Compound  Space group  Case  Theory  Result
CaAl2ZrO6  No. 155  -  DFT-PBE  hole conductivity effective mass (directional harmonic mean) 0.982 m_e
ScInC3N6  R3c  -  DFT-PBEsol  enthalpy of formation -0.37 eV atom⁻¹
B2NP  No. 156  pressurized to 4 GPa  PBE+D3(BJ)  volumetric strain -5.939 %
ZrNb5CN5  No. 99  uniaxially strained by -0.8% along [001]  DFT-PBEsol  length of lattice vector a 3.130 Å; cell length c 13.18 Å; density ρ 8.203 g/cm³; ⟨d_NN⟩ 2.162 Å; minimum first-shell coordination distance d_min of C 2.113 Å; distance from C to its farthest first-shell neighbor 2.213 Å